## 6R-tantalum(IV) sulfide
PBE+D3(BJ) results
lattice constant a: 3.316 Å
lattice constant c: 34.84 Å
density: 7.360 g/cm³
mean distance to the nearest neighbour: 2.464 Å
mean spacing of the layers: 5.807 Å
measured: a = 3.335, c = 35.85 Å (6R); TaS2 (phase not stated): density = 6.86 g/cm³

## rhombohedral CoNiSi2As2 (R3m, #160)
DFT-PBE results
density of states within about 0.4 eV of the Fermi level: 0.460 states/eV per atom

## (001) orthorhombic WGeSi surface (Cmcm, #63), 6.9 Å film
DFT-PBEsol results
work function: 4.44 eV

## rhombohedral ordered InSe0.5S0.5 (R3m, #160), sheet, 4 layers
DFT (LDA) results
remark: doubtful
ionization potential: 6.09 eV

## ordered W0.5Mo0.5S2, sheet
DFT-HSE06 results
ionization potential: 6.24 eV

## trigonal IrSn (P-3m1, #164), neutral Va_{Ir} center, 36-atom cell, Ir-rich
DFT-PBE results
remark: doubtful
formation energy: 0.48 eV

## Cs3KBr4 (Im-3m)
DFT-PBE results
density: 3.888 g/cm³
mean distance to the nearest neighbour: 3.745 Å
lattice constant a: 8.649 Å
mean distance from K to its 8 nearest neighbours: 3.745 Å
mean distance from Cs to its 8 nearest neighbours: 3.745 Å

## B2AsN (P-4m2)
DFT (LDA) results
volume: 9.2 Å³ per atom

## niobium disilicide (NbSi2), (0001) film, about 13 Å thick, with Mo for the outermost Nb
DFT-PBE results
work function: 4.43 eV

## tetragonal YPtGa3 (I-4m2, #119), Zn_{Ga} center (5-fold site), 1 in 15
DFT-PBEsol results
lattice constant a: 4.054 Å
lattice constant c: 10.81 Å
mean distance from the doped site to its 5 nearest neighbours: 2.480 Å
change in volume per atom: -0.112 %

## (11-20) trigonal InAl2NP2 surface (P3m1, #156), 5.6 Å film
HSEsol results
calculated band gap: 1.40 eV

## (111) vacancy-ordered double perovskite cesium hexachlorotellurate surface, 18.7 Å film
DFT-r2SCAN results
remark: doubtful: it includes the strain energy of another functional's geometry
surface energy: 0.08 J/m²

## delta-WN (P-6m2), (11-20) surface, 7.1 Å film
DFT-PBE results
remark: doubtful: it includes the strain energy of another functional's geometry
surface energy: 1.76 J/m²

## cubic magnesium telluride (MgTe) (Fm-3m, #225), (001) face, 11.9 Å film
HSEsol results
calculated smallest direct gap: 1.731 eV
measured: bulk MgTe (zincblende, F-43m): band gap = 3.4 eV (direct, low temperature)

## monoclinic Al6AsP5 (Cm, #8)
DFT-PBEsol results
formation energy: -0.55 eV per atom

## (110) tetragonal VWGe2Si2 surface (P4/mmm, #123), 6.8 Å film
DFT-PBEsol results
work function: 4.34 eV